DFT results

1. marcasite-type PtBi2: r²SCAN+rVV10 permittivity at 633 nm (ε1) 0.21, permittivity at 633 nm (ε2) 30
2. CaCu(CO3)2 (space group P-1): r2SCAN meta-GGA elastic constant (C44) 35.8 GPa, elastic constant (C55) 38.4 GPa, elastic constant (C66) 55.2 GPa, elastic constant (C14) -26.4 GPa, elastic constant (C15) 18.7 GPa, elastic constant (C16) -18.1 GPa